DFT results

## the aqueous cleavage of the Si-O bond of Si(OH)3-OH by HF with H3PO4, 3 further explicit waters, etchant at 1 mol/L, its parts already together, associative path
LC-ωPBE-D3(BJ)/SMD//B3LYP-D4 results
remark: this method missed its lab check
Gibbs free energy barrier at 25 °C (largest rise from the reactants or any preceding minimum): 59.7 kJ/mol
lg(k/s⁻¹) per bond from Eyring theory at 25 °C and c(preassociated etchant) = 1 mol/L: 2.3

## amorphous In-Zn-O with In:Zn = 1:3, O atom (bonded to 2 In and 1 Zn at 1.95 to 2.13 Å), pristine, quenched model 3
LAK on r2SCAN geometries results
remark: such values missed their lab check; a learned potential made the glass
¹⁷O NMR quadrupolar coupling parameter C_Q: -3.10 MHz

## monoclinic O2Zr, Te on the O site, O site, CN = 3 (Zr), d_avg = 2.09 Å, M = 0 μB (q = +2), 1 μB (q = +1), metastable at q = +1
HISS results
remark: it has rearranged away from the named sites; one charge is never the lowest (negative U); the host also self-traps holes; such values missed their lab check
E_em for hole capture at q = +1 (vertical, if radiative): 2.22 eV
vertical photoionization energy for hole emission from charge state +2: 5.62 eV

## three-Ga-backed N dangling-bond trap near the Al₂O₃-on-GaN(0001) interface, 1.0 Å into the GaN from interface 2, the N face, (000-1), of GaN against Al2O3, total charge 0, reaction: N• + H2 → N-H + H
RPBE results
remark: one path at one site in one model; the start is hardly a minimum; not checked against measurements
relative energy of the initial state (zero: separated neutral dangling bond and H2 gas molecule): 0.90 eV